Relaxed structures from a DFT study of an O vacancy near the interface of amorphous ZrO2 on amorphous SiO2

They can include metastable forms and reference structures, such as a clean host or a free molecule. Learned potentials proposed many of the starting structures, and made any amorphous part.

A periodic cell (O149Si35Zr40, charge +1, net moment 1 μB), relaxed in r2SCAN:
224
Lattice="11 0 0 0 11 0 0 0 24.5741" pbc="T T T"
O 7.043 3.727 0.004
Si 8.002 2.408 0.118
Zr 8.014 7.38 0.11
Zr 3.266 10.842 0.213
O 0.714 8.763 0.489
O 1.196 3.319 0.566
O 7.044 1.284 0.851
Zr 4.291 7.658 0.92
O 9.305 2.829 1.019
O 1.576 0.347 1.236
Zr 10.591 4.69 1.171
O 6.226 8.008 1.208
Zr 10.768 10.413 1.327
O 9.015 8.755 1.388
O 8.691 5.888 1.483
Zr 7.249 10.129 1.482
O 3.949 0.927 1.868
O 3.325 9.293 1.941
O 9.007 0.178 2.03
Zr 2.21 2.18 2.111
O 0.619 5.95 2.319
O 4.148 3.405 2.519
O 3.441 6.744 2.526
Zr 5.651 1.999 2.718
O 5.825 10.837 2.941
O 0.187 1.56 2.959
O 7.374 3.057 2.961
O 0.193 9.185 2.988
Zr 9.249 1.95 3.135
O 9.805 4.181 3.228
Zr 7.855 5.041 3.204
Zr 1.667 7.725 3.279
O 7.506 9.138 3.307
Zr 9.329 8.312 3.425
O 1.601 3.59 3.464
Zr 3.715 10.504 3.547
Zr 3.937 5.086 3.722
O 5.932 5.51 3.683
O 2.548 1.07 3.964
O 8.179 0.645 4.412
Zr 0.354 5.074 4.394
O 8.339 6.678 4.364
O 10.919 7.191 4.483
O 2.716 8.839 4.582
O 5.354 1.743 4.658
O 2.183 6.046 4.668
Zr 6.704 10.121 4.896
Zr 1.128 2.058 5.061
O 9.99 2.398 5.234
O 9.216 9.139 5.342
O 4.704 10.22 5.272
O 3.854 3.893 5.396
O 7.61 4.427 5.496
O 6.168 8.19 5.53
O 0.281 0.206 5.669
O 4.469 6.311 5.673
Zr 6.529 6.223 5.779
O 1.241 3.938 5.903
Zr 9.212 0.397 6.14
O 10.159 5.368 6.107
Zr 4.15 8.408 6.243
Zr 9.823 7.385 6.315
Zr 4.469 2.205 6.42
O 2.418 1.63 6.701
Zr 9.049 3.674 6.654
Zr 2.764 5.191 6.69
O 7.306 10.682 6.771
O 8.053 6.803 7.156
O 0.488 8.105 7.224
Zr 0.914 10.154 7.214
O 8.413 1.86 7.275
O 2.836 9.72 7.439
O 3.197 7.039 7.601
O 4.89 0.572 7.652
O 5.942 2.891 7.69
O 9.882 10.349 7.826
O 3.437 3.69 8.032
O 5.123 8.766 8.007
O 1.255 5.538 8.133
O 0.053 3.04 8.156
O 5.839 5.766 8.194
Zr 6.791 0.984 8.342
Zr 1.86 2.257 8.639
O 8.829 4.261 8.598
O 1.005 0.409 8.788
Zr 1.67 7.441 8.92
Zr 7.81 6.051 9.076
Zr 4.013 10.369 9.097
Zr 5.127 4.002 9.373
Zr 10.848 4.644 9.37
O 9.815 6.529 9.396
Zr 4.911 7.375 9.443
O 3.385 1.319 9.678
O 6.082 10.463 9.749
O 8.448 1.1 9.786
O 3.195 8.519 9.794
O 0.431 8.935 9.788
Zr 10.163 10.761 9.83
O 6.954 7.619 9.943
O 3.801 5.789 10.067
O 5.995 2.213 10.19
O 6.894 4.634 10.329
O 1.423 3.554 10.443
O 1.093 6.275 10.64
Zr 7.986 2.892 10.739
O 9.078 9.268 10.82
O 9.85 3.729 11.047
Zr 10.434 7.655 11.094
Zr 7.065 9.379 11.146
O 10.914 0.927 11.213
O 4.024 3.658 11.203
O 5.126 8.311 11.453
O 3.889 10.577 11.463
Zr 4.205 1.672 11.591
Zr 2.629 5.093 11.625
Zr 0.269 2.631 12.045
O 9.004 6.574 12.111
Si 4.197 9.281 12.374
O 7.387 10.87 12.397
O 2.393 1.888 12.587
O 7.912 2.411 12.636
O 0.399 7.817 12.801
O 5.475 1.58 13.088
O 1.032 4.373 13.156
O 3.503 5.905 13.246
O 7.281 8.152 13.157
O 2.954 8.657 13.196
Si 7.032 1.182 13.254
Si 8.417 7.017 13.52
O 5.245 9.715 13.579
Si 1.783 1.33 14.01
O 0.302 1.948 13.962
O 1.701 10.742 13.992
Si 0.069 7.558 14.347
Si 6.203 8.652 14.312
O 7.746 5.824 14.394
O 9.675 4.088 14.533
O 9.464 7.777 14.512
Si 2.25 9.337 14.502
Si 0.273 4.527 14.604
Si 4.372 6.03 14.592
O 5.401 7.302 14.643
O 7.377 0.926 14.823
O 5.106 4.581 14.787
O 0.379 6.097 14.924
O 2.744 1.802 15.201
O 1.016 8.555 15.18
Si 8.401 4.684 15.33
O 7.114 9.362 15.453
O 3.355 9.505 15.664
O 7.243 3.713 15.922
Si 7.706 10.821 15.927
O 0.823 3.862 15.978
O 3.594 6.267 16.021
Si 5.617 3.782 16.102
O 5 2.302 16.334
O 9.287 10.987 16.33
Si 3.476 1.846 16.63
O 9.061 5.367 16.681
O 0.377 1.449 17.077
Si 3.5 9.864 17.22
Si 1.018 2.943 17.265
O 7.018 0.081 17.37
O 3.355 0.45 17.414
O 5.051 4.576 17.415
Si 4.345 6.042 17.446
Si 9.998 0.745 17.567
O 2.602 2.87 17.554
O 5.641 6.978 17.727
O 4.979 9.486 17.686
O 2.498 8.984 18.13
O 9.14 2.022 18.241
Si 9.116 5.666 18.226
Si 6.29 10.063 18.378
O 0.259 3.55 18.619
O 3.282 6.42 18.604
O 10.368 6.519 18.686
O 7.181 8.749 18.78
O 10.238 10.73 18.795
O 7.79 6.132 18.938
Si 6.604 7.244 18.984
Si 9.773 3.2 19.136
Si 2.742 7.826 19.238
O 5.944 10.918 19.698
O 1.362 7.524 19.958
Si 10.81 7.24 20.093
O 10.025 8.629 20.329
Si 9.868 10.235 20.297
O 5.949 7.008 20.432
O 3.77 8.396 20.364
O 9.493 3.127 20.708
O 8.354 10.618 20.686
O 7.182 1.975 20.834
Si 6.946 0.38 20.868
O 10.837 0.008 21.335
O 10.49 6.185 21.276
Si 4.734 7.552 21.361
Si 8.193 2.875 21.716
O 3.857 6.329 21.939
O 7.556 4.309 22.042
O 6.244 0.01 22.265
O 5.386 8.512 22.501
Si 0.353 0.399 22.818
O 0.905 1.941 22.792
Si 10.639 6.636 22.845
O 0.998 7.574 22.767
O 5.072 4.246 22.936
O 2.481 4.181 22.96
O 8.503 2.128 23.129
Si 3.765 5.191 23.109
O 1.644 10.342 23.103
Si 6.586 4.648 23.314
O 9.372 7.508 23.262
Si 6.094 9.761 23.258
Si 1.914 2.85 23.704
O 6.736 6.182 23.705
Si 1.542 8.749 23.707
O 10.743 5.412 23.9
O 10.349 0.094 24.015
O 3.13 8.7 24.043
O 7.491 9.394 23.98
O 3.078 1.839 24.216
O 3.812 5.976 24.512
O 5.236 10.248 24.561

A periodic cell (O149Si35Zr40, charge +2), relaxed in r2SCAN:
224
Lattice="11 0 0 0 11 0 0 0 24.5741" pbc="T T T"
O 7.128 3.734 0.019
Si 8.053 2.393 0.137
Zr 8.084 7.436 0.089
Zr 3.309 10.853 0.219
O 0.771 8.797 0.528
O 1.245 3.408 0.557
O 7.075 1.292 0.882
Zr 4.346 7.677 0.889
O 9.367 2.839 1.013
Zr 10.6 4.761 1.102
O 6.288 8.032 1.189
O 1.639 0.355 1.302
O 8.727 5.894 1.431
O 9.063 8.767 1.438
Zr 10.823 10.436 1.404
Zr 7.307 10.148 1.5
O 3.995 0.952 1.87
O 3.402 9.318 1.917
O 9.047 0.208 2.07
Zr 2.25 2.218 2.107
O 0.607 5.992 2.315
O 4.175 3.423 2.513
O 3.457 6.744 2.478
Zr 5.69 2.01 2.687
O 7.412 3.072 2.937
O 5.87 10.863 2.931
O 0.233 1.587 2.983
O 0.234 9.191 3.049
Zr 7.869 5.049 3.121
Zr 9.299 1.99 3.15
O 9.827 4.218 3.207
Zr 1.694 7.712 3.273
O 7.569 9.189 3.356
O 1.641 3.627 3.485
Zr 9.377 8.331 3.499
Zr 3.733 10.527 3.529
O 5.944 5.547 3.624
Zr 3.95 5.099 3.705
O 2.611 1.131 3.987
O 8.337 6.678 4.319
Zr 0.357 5.095 4.404
O 8.244 0.678 4.453
O 2.752 8.847 4.55
O 5.432 1.766 4.649
O 10.945 7.191 4.564
O 2.217 6.068 4.657
Zr 6.728 10.192 4.894
Zr 1.169 2.108 5.072
O 4.73 10.244 5.235
O 10.021 2.469 5.256
O 3.873 3.937 5.405
O 7.587 4.429 5.444
O 9.298 9.108 5.444
O 6.21 8.251 5.514
O 0.319 0.253 5.678
O 4.534 6.328 5.721
Zr 6.595 6.294 5.665
O 1.265 3.994 5.938
O 10.166 5.368 6.145
Zr 9.268 0.439 6.176
Zr 4.174 8.43 6.214
Zr 4.499 2.234 6.362
Zr 9.852 7.37 6.447
Zr 8.984 3.726 6.638
O 2.452 1.696 6.715
Zr 2.78 5.23 6.72
O 7.376 10.678 6.79
O 8.018 6.705 7.199
Zr 0.985 10.126 7.164
O 8.449 1.886 7.307
O 2.921 9.821 7.257
O 0.511 8.112 7.384
O 4.928 0.606 7.574
O 3.159 7.089 7.629
O 5.984 2.893 7.671
O 9.986 10.412 7.88
O 5.107 8.8 7.986
O 3.446 3.746 8.057
O 0.069 2.978 8.235
Zr 6.816 0.963 8.315
O 1.27 5.528 8.26
O 5.728 5.744 8.45
O 8.843 4.287 8.618
Zr 1.894 2.258 8.658
O 1.239 0.28 8.821
Zr 3.948 10.473 8.996
Zr 1.7 7.374 9.133
Zr 7.756 6.039 9.232
Zr 5.174 3.898 9.332
O 9.815 6.614 9.342
Zr 10.828 4.609 9.386
Zr 4.83 7.439 9.408
O 3.504 1.449 9.671
O 3.127 8.717 9.717
O 6.019 10.504 9.69
O 8.461 0.994 9.795
O 6.876 7.709 9.848
Zr 10.23 10.706 9.865
O 0.402 8.848 10.049
O 6.052 2.166 10.203
O 3.375 6.144 10.166
O 6.923 4.53 10.358
O 1.424 3.584 10.488
Zr 8.053 2.818 10.71
O 9.028 9.259 10.836
O 0.874 6.277 10.924
O 10.95 0.995 11.142
O 4.084 3.772 11.148
O 9.855 3.756 11.084
Zr 10.251 7.564 11.086
Zr 6.992 9.429 11.051
O 5.068 8.358 11.409
O 3.925 10.674 11.514
Zr 4.273 1.739 11.607
O 8.549 6.383 11.639
Zr 2.601 5.097 11.69
Zr 0.274 2.657 12.082
Si 4.128 9.307 12.341
O 7.248 10.811 12.422
O 2.423 1.968 12.524
O 8.014 2.321 12.602
O 2.765 8.667 12.985
O 5.525 1.661 13.138
O 7.233 8.078 13.09
Si 8.283 6.823 13.153
Si 7.061 1.174 13.251
O 1.07 4.365 13.268
O 3.503 5.906 13.296
O 9.763 7.538 13.482
O 5.102 9.58 13.654
O 0.351 1.843 13.938
Si 1.896 1.422 13.983
O 2.072 10.85 14.114
O 7.917 5.81 14.342
Si 6.178 8.558 14.283
Si 2.147 9.286 14.363
O 9.754 4.033 14.527
Si 4.378 5.959 14.638
Si 0.314 4.55 14.704
O 5.469 7.182 14.684
O 0.663 8.744 14.681
O 7.523 0.896 14.785
O 5.104 4.509 14.798
Si 10.629 7.551 14.913
O 0.382 6.149 14.99
O 2.81 2.149 15.08
Si 8.489 4.639 15.354
O 7.118 9.31 15.384
O 3.089 9.026 15.643
O 7.276 3.696 15.855
Si 7.667 10.761 15.89
Si 5.665 3.759 16.125
O 0.833 3.933 16.114
O 3.602 6.189 16.059
O 9.672 7.721 16.221
O 5.032 2.28 16.389
O 9.252 10.775 16.417
Si 3.478 1.853 16.514
O 9.172 5.238 16.699
O 0.348 1.428 16.826
O 3.16 0.338 16.944
Si 3.382 9.753 17.051
O 6.921 0.19 17.246
Si 9.927 0.88 17.337
Si 1.032 2.873 17.297
O 5.156 4.6 17.435
Si 4.384 6.038 17.479
Si 9.387 6.647 17.451
O 4.911 9.61 17.473
O 2.611 2.733 17.58
O 5.608 7.072 17.717
O 9.059 2.174 17.905
O 2.515 8.996 18.18
Si 6.123 10.253 18.28
O 8.107 6.794 18.406
O 10.626 6.722 18.484
O 3.292 6.402 18.622
O 0.302 3.165 18.756
Si 6.705 7.436 18.839
O 7.019 9.019 18.783
O 10.28 0.542 19.048
Si 9.988 2.378 19.245
Si 2.83 7.829 19.276
O 5.801 0.15 19.578
Si 10.888 7.424 19.926
O 10.169 8.924 19.928
O 1.467 7.628 20.073
O 6.209 7.008 20.33
O 3.985 8.361 20.293
Si 9.849 10.441 20.324
O 8.289 10.735 20.552
O 9.489 2.75 20.695
Si 6.827 0.437 20.79
O 7.045 2.024 20.902
O 10.408 6.481 21.154
Si 4.958 7.491 21.273
O 10.757 0.044 21.485
Si 8.199 2.779 21.738
O 4.058 6.264 21.819
O 7.742 4.278 22.066
O 6.189 10.92 22.16
O 5.523 8.418 22.494
O 0.949 1.993 22.819
Si 10.626 6.762 22.759
O 1.032 7.624 22.77
Si 0.38 0.464 22.922
O 2.603 4.195 22.938
O 5.215 4.23 22.916
Si 3.91 5.188 23.042
O 1.661 10.391 23.148
O 8.488 2.027 23.151
O 9.419 7.691 23.237
Si 6.136 9.732 23.232
Si 6.726 4.644 23.302
Si 1.979 2.908 23.713
O 6.888 6.18 23.668
Si 1.573 8.777 23.728
O 10.693 5.502 23.805
O 3.167 8.724 24.028
O 7.543 9.462 23.984
O 10.397 0.183 24.132
O 3.101 1.876 24.271
O 3.942 6.019 24.422
O 5.257 10.241 24.512

A periodic cell (O149Si35Zr40, charge +2), relaxed in HSE06:
224
Lattice="11 0 0 0 11 0 0 0 24.5741" pbc="T T T"
O 7.093 3.695 0.118
Zr 8.054 7.394 0.12
Si 8.065 2.385 0.189
Zr 3.302 10.807 0.232
O 0.765 8.722 0.461
O 1.237 3.323 0.572
O 7.114 1.244 0.893
Zr 4.335 7.638 0.915
O 9.377 2.813 1.064
Zr 10.633 4.705 1.157
O 6.253 8.07 1.234
O 1.586 0.316 1.29
Zr 10.818 10.329 1.279
O 8.746 5.821 1.408
O 9.041 8.714 1.437
Zr 7.326 10.12 1.518
O 3.976 0.911 1.882
O 3.418 9.3 1.908
O 9.119 0.166 2.044
Zr 2.246 2.171 2.121
O 0.624 5.955 2.356
O 4.191 3.379 2.51
O 3.454 6.721 2.507
Zr 5.691 1.98 2.696
O 5.881 10.851 2.93
O 0.274 1.661 3.048
O 7.429 3.005 2.956
O 0.244 9.126 2.978
Zr 7.877 4.986 3.094
Zr 9.329 1.942 3.154
O 9.834 4.193 3.235
Zr 1.703 7.682 3.302
O 7.616 9.225 3.373
O 1.723 3.644 3.483
Zr 9.398 8.327 3.509
Zr 3.731 10.501 3.533
O 5.936 5.49 3.585
Zr 3.926 5.042 3.694
O 2.606 1.093 3.991
O 8.312 6.67 4.212
Zr 0.38 5.082 4.403
O 8.287 0.647 4.451
O 2.764 8.833 4.54
O 5.421 1.749 4.648
O 10.954 7.178 4.571
O 2.226 6.054 4.68
Zr 6.731 10.201 4.894
Zr 1.175 2.1 5.067
O 4.735 10.225 5.221
O 10.027 2.445 5.272
O 3.901 3.949 5.42
O 7.596 4.444 5.398
Zr 6.6 6.319 5.546
O 6.217 8.27 5.495
O 9.329 9.057 5.453
O 0.327 0.259 5.708
O 4.559 6.345 5.708
O 1.279 3.982 5.924
O 10.166 5.361 6.106
Zr 9.276 0.456 6.195
Zr 4.188 8.425 6.222
Zr 4.503 2.233 6.361
Zr 9.881 7.356 6.447
Zr 8.979 3.732 6.588
O 2.475 1.703 6.706
Zr 2.79 5.233 6.717
O 7.39 10.694 6.772
O 7.997 6.691 7.128
Zr 0.986 10.131 7.184
O 8.436 1.904 7.291
O 2.924 9.821 7.254
O 0.507 8.12 7.388
O 4.947 0.603 7.563
O 3.151 7.084 7.613
O 5.979 2.884 7.66
O 9.984 10.417 7.877
O 5.107 8.774 7.991
O 3.453 3.747 8.053
O 0.098 2.984 8.238
O 1.259 5.544 8.241
Zr 6.824 0.966 8.308
O 8.88 4.332 8.532
O 5.678 5.746 8.491
Zr 1.907 2.262 8.633
O 1.211 0.301 8.808
Zr 3.979 10.46 8.975
Zr 7.718 6.027 9.115
Zr 1.708 7.378 9.131
Zr 5.189 3.878 9.32
O 9.756 6.615 9.337
Zr 10.825 4.612 9.36
Zr 4.825 7.443 9.436
O 3.495 1.422 9.651
O 3.135 8.727 9.696
O 6.036 10.484 9.667
O 8.464 0.998 9.773
O 6.878 7.658 9.885
Zr 10.233 10.696 9.861
O 0.394 8.838 10.031
O 6.047 2.156 10.182
O 3.338 6.191 10.18
O 6.971 4.501 10.276
O 1.429 3.583 10.472
Zr 8.047 2.792 10.711
O 9.021 9.255 10.811
O 0.843 6.269 10.876
O 9.859 3.701 11.023
Zr 10.216 7.548 11.046
Zr 6.994 9.418 11.046
O 4.071 3.779 11.103
O 10.937 0.963 11.157
O 5.067 8.388 11.418
O 3.918 10.688 11.517
Zr 4.242 1.743 11.581
Zr 2.583 5.1 11.662
O 8.623 6.382 11.768
Zr 0.289 2.642 12.036
Si 4.143 9.341 12.366
O 7.236 10.829 12.373
O 2.423 1.983 12.54
O 7.976 2.33 12.588
O 5.495 1.669 13.086
O 7.247 8.122 13.108
O 2.803 8.704 13.057
Si 7.024 1.177 13.221
O 1.019 4.393 13.192
Si 8.328 6.899 13.242
O 3.5 5.891 13.262
O 9.768 7.659 13.584
O 5.133 9.635 13.654
O 0.344 1.916 13.923
Si 1.871 1.449 13.995
O 1.98 10.873 14.114
Si 6.192 8.606 14.296
Si 2.175 9.332 14.427
O 9.697 4.073 14.495
O 7.931 5.917 14.454
Si 0.268 4.556 14.629
Si 4.373 5.994 14.602
O 5.447 7.23 14.645
O 7.446 0.916 14.757
O 5.111 4.553 14.792
O 0.743 8.719 14.817
O 0.361 6.139 14.956
Si 10.66 7.566 14.979
O 2.783 2.131 15.119
Si 8.475 4.674 15.379
O 7.131 9.355 15.399
O 3.154 9.174 15.693
O 7.259 3.733 15.883
Si 7.693 10.824 15.884
O 0.805 3.911 16.013
O 3.583 6.23 16.013
Si 5.644 3.813 16.132
O 9.735 7.689 16.315
O 4.982 2.355 16.431
O 9.265 10.93 16.357
Si 3.434 1.915 16.573
O 9.19 5.183 16.751
O 0.309 1.494 17.035
O 3.112 0.427 17.079
Si 3.375 9.844 17.141
O 6.951 0.232 17.249
Si 0.985 2.961 17.27
O 5.155 4.685 17.423
Si 4.349 6.101 17.441
Si 9.365 6.608 17.498
Si 10.029 0.66 17.565
O 2.556 2.846 17.594
O 4.894 9.735 17.585
O 5.532 7.174 17.692
O 2.503 9.016 18.213
O 8.015 6.772 18.34
Si 6.171 10.322 18.313
O 9.177 1.866 18.412
O 3.246 6.414 18.58
O 10.525 6.587 18.61
O 0.224 3.528 18.661
Si 6.655 7.474 18.808
O 7.024 9.042 18.783
O 10.401 10.651 18.757
Si 9.944 2.901 19.321
Si 2.784 7.818 19.277
O 5.927 0.228 19.616
Si 10.863 7.237 20.057
O 1.424 7.564 20.053
O 6.163 7.011 20.287
O 3.915 8.315 20.332
O 10.044 8.619 20.332
Si 9.925 10.218 20.261
O 8.415 10.721 20.513
Si 7 0.45 20.797
O 9.541 3.176 20.802
O 7.244 2.041 20.905
O 10.523 6.184 21.242
O 10.863 0.021 21.315
Si 4.938 7.471 21.273
Si 8.228 2.907 21.823
O 4.098 6.217 21.86
O 7.629 4.34 22.179
O 6.36 10.931 22.163
O 5.539 8.437 22.444
Si 0.412 0.376 22.804
O 0.964 1.92 22.793
Si 10.675 6.605 22.817
O 1.028 7.549 22.758
O 2.564 4.146 22.951
O 5.14 4.17 23.049
Si 3.854 5.159 23.087
O 1.693 10.313 23.09
O 8.554 2.126 23.201
Si 6.162 9.734 23.205
O 9.392 7.443 23.272
Si 6.628 4.627 23.442
Si 1.962 2.84 23.717
Si 1.599 8.714 23.682
O 10.808 5.389 23.883
O 6.73 6.155 23.85
O 10.408 0.054 23.994
O 3.177 8.677 24.044
O 7.53 9.398 24.01
O 3.085 1.814 24.278
O 5.233 10.285 24.421
O 3.835 6.005 24.452

A periodic cell (O149Si35Zr40, charge +1, net moment 1 μB), relaxed in HSE06:
224
Lattice="11 0 0 0 11 0 0 0 24.5741" pbc="T T T"
O 7.101 3.671 0.128
Zr 8.063 7.383 0.109
Si 8.08 2.365 0.188
Zr 3.302 10.774 0.255
O 0.791 8.69 0.482
O 1.239 3.327 0.579
O 7.128 1.231 0.922
Zr 4.356 7.611 0.914
O 9.383 2.809 1.083
Zr 10.634 4.702 1.147
O 6.269 8.045 1.241
O 1.598 0.287 1.336
Zr 10.825 10.3 1.279
O 8.752 5.818 1.416
O 9.058 8.708 1.44
Zr 7.343 10.107 1.52
O 3.992 0.885 1.899
O 3.429 9.278 1.921
O 9.142 0.158 2.055
Zr 2.268 2.162 2.111
O 0.626 5.952 2.358
O 4.212 3.357 2.496
O 3.46 6.698 2.502
Zr 5.712 1.959 2.69
O 5.897 10.832 2.938
O 7.441 2.996 2.977
O 0.253 9.111 2.994
O 0.293 1.689 3.064
Zr 7.876 4.98 3.093
Zr 9.34 1.941 3.155
O 9.842 4.192 3.244
Zr 1.717 7.673 3.297
O 7.63 9.209 3.375
O 1.775 3.66 3.478
Zr 9.408 8.307 3.512
Zr 3.74 10.493 3.54
O 5.935 5.47 3.595
Zr 3.912 5.008 3.682
O 2.622 1.091 4.003
O 8.315 6.655 4.22
Zr 0.385 5.081 4.4
O 8.296 0.637 4.454
O 2.772 8.823 4.545
O 5.43 1.738 4.646
O 10.961 7.166 4.58
O 2.235 6.051 4.68
Zr 6.745 10.185 4.896
Zr 1.183 2.098 5.063
O 4.748 10.215 5.225
O 10.03 2.44 5.282
O 3.911 3.947 5.424
O 7.597 4.435 5.413
O 6.226 8.257 5.497
O 9.331 9.041 5.458
Zr 6.6 6.302 5.557
O 0.332 0.257 5.705
O 4.565 6.34 5.733
O 1.286 3.978 5.918
O 10.174 5.354 6.113
Zr 9.28 0.46 6.198
Zr 4.195 8.418 6.225
Zr 4.507 2.223 6.353
Zr 9.881 7.346 6.459
Zr 8.985 3.731 6.598
O 2.479 1.703 6.71
Zr 2.796 5.234 6.718
O 7.396 10.691 6.775
O 8 6.681 7.144
O 2.928 9.82 7.249
Zr 0.992 10.128 7.181
O 8.435 1.904 7.296
O 0.51 8.121 7.393
O 4.946 0.599 7.561
O 3.154 7.083 7.622
O 5.974 2.881 7.654
O 9.992 10.42 7.876
O 5.107 8.776 7.993
O 3.45 3.752 8.058
O 0.098 2.985 8.232
O 1.261 5.545 8.238
Zr 6.82 0.966 8.31
O 8.878 4.328 8.545
O 5.681 5.743 8.509
Zr 1.908 2.264 8.637
O 1.224 0.297 8.806
Zr 3.975 10.463 8.977
Zr 1.707 7.375 9.137
Zr 7.728 6.032 9.15
Zr 5.189 3.875 9.321
O 9.77 6.619 9.332
Zr 10.828 4.613 9.361
Zr 4.821 7.443 9.437
O 3.501 1.429 9.653
O 3.13 8.732 9.693
O 6.03 10.489 9.666
O 8.466 0.991 9.768
O 6.869 7.676 9.868
Zr 10.233 10.698 9.861
O 0.396 8.838 10.042
O 6.056 2.156 10.172
O 3.33 6.198 10.187
O 6.969 4.499 10.288
O 1.429 3.584 10.466
Zr 8.053 2.792 10.704
O 9.022 9.256 10.809
O 0.84 6.267 10.88
O 9.858 3.713 11.023
Zr 6.994 9.424 11.046
O 10.937 0.977 11.136
O 4.073 3.782 11.105
Zr 10.223 7.554 11.059
O 5.065 8.395 11.417
O 3.916 10.69 11.517
Zr 4.232 1.746 11.592
Zr 2.58 5.1 11.674
O 8.58 6.403 11.706
Zr 0.285 2.65 12.044
Si 4.148 9.347 12.372
O 7.238 10.844 12.356
O 2.416 1.989 12.539
O 7.983 2.336 12.579
O 5.503 1.678 13.077
O 7.25 8.137 13.096
O 2.817 8.706 13.069
Si 7.032 1.183 13.221
O 1.021 4.388 13.191
Si 8.306 6.891 13.199
O 3.497 5.907 13.257
O 9.772 7.616 13.527
O 5.145 9.65 13.651
O 0.331 1.903 13.907
Si 1.863 1.454 14.003
O 1.981 10.877 14.094
Si 6.202 8.621 14.3
O 7.897 5.894 14.384
Si 2.169 9.341 14.43
O 9.688 4.084 14.459
Si 0.264 4.549 14.639
Si 4.366 6.013 14.603
O 5.447 7.245 14.633
O 7.462 0.914 14.745
O 5.089 4.569 14.792
O 0.726 8.72 14.76
O 0.369 6.141 14.937
Si 10.654 7.56 14.946
O 2.785 2.14 15.106
Si 8.458 4.677 15.342
O 7.14 9.364 15.396
O 3.121 9.194 15.716
O 7.238 3.746 15.855
Si 7.697 10.841 15.902
O 0.788 3.89 16.002
O 3.573 6.265 16.006
Si 5.627 3.832 16.136
O 9.722 7.708 16.266
O 4.945 2.39 16.444
O 9.24 10.937 16.407
Si 3.389 1.955 16.589
O 9.173 5.234 16.681
O 0.299 1.489 17.022
O 3.094 0.455 17.081
O 6.865 0.255 17.207
Si 3.339 9.875 17.166
Si 0.91 2.977 17.325
O 5.15 4.723 17.417
Si 4.339 6.135 17.438
Si 9.352 6.633 17.465
Si 9.985 0.743 17.615
O 2.511 2.88 17.593
O 4.845 9.745 17.644
O 5.519 7.211 17.677
O 2.464 9.043 18.233
O 9.105 1.916 18.343
O 8 6.814 18.296
Si 6.145 10.358 18.316
O 0.135 3.542 18.635
O 3.238 6.449 18.577
O 10.514 6.641 18.572
Si 6.649 7.512 18.785
O 7.015 9.081 18.769
O 10.373 10.69 18.779
Si 9.613 3.242 19.182
Si 2.758 7.84 19.288
O 5.929 0.261 19.622
Si 10.831 7.263 20.036
O 1.399 7.573 20.059
O 6.154 7.044 20.265
O 10.008 8.635 20.319
Si 9.912 10.247 20.266
O 3.886 8.319 20.358
O 8.405 10.738 20.575
Si 6.988 0.473 20.822
O 9.602 2.96 20.812
O 7.183 2.053 21.001
O 10.503 6.206 21.228
Si 4.933 7.469 21.268
O 10.89 10.947 21.355
Si 8.323 2.856 21.81
O 4.112 6.199 21.852
O 7.746 4.307 22.212
O 6.313 10.898 22.159
O 5.535 8.402 22.468
Si 0.432 0.359 22.811
O 1.004 1.891 22.818
Si 10.677 6.603 22.8
O 1.043 7.532 22.763
O 2.613 4.12 22.972
O 5.201 4.157 23.004
Si 3.909 5.131 23.076
O 1.721 10.299 23.133
O 8.579 2.077 23.23
Si 6.154 9.714 23.209
O 9.416 7.461 23.284
Si 6.694 4.593 23.417
Si 1.981 2.829 23.734
Si 1.614 8.688 23.694
O 6.78 6.125 23.836
O 10.806 5.39 23.878
O 10.439 0.041 24.017
O 7.527 9.389 24.016
O 3.191 8.641 24.058
O 3.086 1.814 24.355
O 3.903 5.971 24.45
O 5.233 10.258 24.441
